{"compound": "FeGaF5", "space_group": "C2/m", "method": "derived from displacements and Berry phases for the dielectric response (r²SCAN+U)", "frequency of the softest polar mode [cm^-1]": 103}
{"compound": "Ru2NbIn", "space_group": "Fm-3m, #225", "system": "temperature: 300", "method": "r²SCAN+rVV10", "remark": "without scattering by electrons", "highest principal lattice thermal conductivity (LTC) at room temperature from an r2SCAN phonon BTE calculation [W m⁻¹ K⁻¹]": 21.48, "isotopically pure average lattice thermal conductivity at room temperature (r2SCAN, BTE) [W m⁻¹ K⁻¹]": 24.37, "r2SCAN-BTE κ_l ∥ a at room temperature [W m⁻¹ K⁻¹]": 21.48, "b-axis κ_l at room temperature obtained by solving the BTE with the r²SCAN functional [W m⁻¹ K⁻¹]": 21.48, "κ_ph ∥ c (300 K, BTE, r2SCAN) [W m⁻¹ K⁻¹]": 21.48}
{"compound": "PaOsGe", "space_group": "Pnma, #62", "method": "r²SCAN", "B_0 [GPa]": 165}
{"compound": "Zn3GaAl4", "space_group": "R-3m", "method": "GGA-PBEsol", "D_calc [g/cm3]": 4.99, "decomposition energy (negative if stable) [meV/atom]": 22, "DOS(E_F) [per eV per atom]": 0.38}
{"compound": "AlHSe", "space_group": "P4_2/mmc, #131", "method": "DD-RSH-CAM with spin-orbit coupling", "theoretical VBM–CBM gap [eV]": 2.4}
{"compound": "AcCdPO", "space_group": "R-3m", "method": "r²SCAN", "magnetization M [μB per atom]": 0.0}
{"compound": "ordered Hf0.75Zr0.25C", "space_group": "R-3m, #166", "method": "r²SCAN", "cell volume per atom [Å³ per atom]": 13}
{"compound": "RbK2Na6Bi3", "space_group": "P-3m1, #164", "method": "r²SCAN+rVV10", "E_f [eV per atom]": -0.5}
{"compound": "Nb2V2C3", "space_group": "C2/m, #12", "system": "(201) slab", "method": "r²SCAN", "surface formation energy [J m⁻²]": 2.3}
{"compound": "Mg3B4O", "space_group": "R-3m", "method": "r²SCAN", "magnetization M [μB per atom]": 0.0}
{"compound": "Co4Pt", "space_group": "I4/m, #87", "system": "double counting: fixed, bands: r2scan, kelvin: 600", "method": "r²SCAN+DMFT at 600 K with a fixed double counting", "sensitivity of the electrical resistivity to a factor-of-ten decrease in the assumed scattering rate [%]": 39, "electronic contribution to the thermal conductivity of the paramagnetic phase at 600 K (DMFT) [W m⁻¹ K⁻¹]": 47.1}
{"compound": "LiMg2AlO4", "space_group": "Cmmm", "method": "r²SCAN+rVV10", "modulus of rigidity (G) [GPa]": 130, "Young's modulus [GPa]": 310}
{"compound": "Li5SiSb4", "space_group": "P4/m, #83", "system": "(100) slab", "method": "r²SCAN", "surface formation energy [J m⁻²]": 0.3}
{"compound": "Pd2TiO6", "space_group": "C2/m, #12", "method": "HSE", "theoretical smallest valence-to-conduction band separation at the same k-point [eV]": 2.08}
{"compound": "Li6ScGaN4", "space_group": "I2_13, #199", "system": "(111) slab", "method": "r²SCAN", "remark": "may be polar", "surface formation energy [J m⁻²]": 1.0}
{"compound": "hexagonal Laves phase TmOs2", "method": "r²SCAN", "B_0 [GPa]": 235}
{"compound": "LaCu7O12", "space_group": "Im-3, #204", "method": "r²SCAN+U", "magnetization M [μB per atom]": 0.0}
{"compound": "Ba2Ti2O5", "space_group": "P4/mmm, #123", "method": "r²SCAN", "maximum on-site magnetic moment [Bohr magnetons]": 0.32, "magnetisation μ_0M [T]": 0.00, "magnitude of the spin polarization at the Fermi level [%]": 0.00, "energetic preference for ferromagnetism over the lowest-lying alternative ordering [meV per magnetic atom]": -14}
{"compound": "Rb2SnCl2F2", "space_group": "Pnma, #62", "method": "r²SCAN+rVV10", "cell volume per atom [Å³ per atom]": 26}
{"compound": "ordered NbI2.5Br0.5", "space_group": "Pmmn, #59", "system": "gap: HSE06, wavelength: 589, thickness: 30", "method": "r²SCAN+rVV10 with independent particles and HSE06's gap, at long wavelengths", "static refractive index in the independent-particle approximation": 2.73, "long-wavelength birefringence in the independent-particle approximation": 0.764}
{"compound": "Mg3Nb6O11", "space_group": "P-3m1, #164", "method": "r²SCAN", "B_0 [GPa]": 197}
{"compound": "NaScTi2O6", "space_group": "Pmc2_1, #26", "method": "PBE0", "remark": "without LO-TO splitting", "highest phonon wavenumber at q = 0 (without LO–TO splitting) [cm^-1]": 840}
{"compound": "Ba2Hf2Si3O12", "space_group": "P2_13, #198", "method": "r²SCAN, harmonic", "lowest zone-centre optical mode frequency calculated with r2SCAN (negative if imaginary) [cm^-1]": -48, "ω_max(Γ) (r2SCAN, no LO-TO splitting) [cm^-1]": 1113, "softest cell-doubling zone-boundary phonon in r2SCAN (imaginary frequencies given as negative) [cm^-1]": -61, "wavenumber of the largest imaginary mode at the r²SCAN level (written as negative, 0 if absent) [cm^-1]": -61, "upper limit of the r2SCAN phonon spectrum [cm^-1]": 1116}
{"compound": "Ga2Si2O7", "space_group": "P21/c", "method": "HSE", "theoretical VBM–CBM gap [eV]": 5.8}